Simulation summary

formula; symmetry; theory; result
Cu5AuPt4; No. 123; OFR2; N(E) within ~0.2 eV of EF 0.686 states/eV per atom
GaAl2In3N5As; No. 8; DFT-PBEsol; N(E) within ~0.4 eV of EF 0.091 states/eV per atom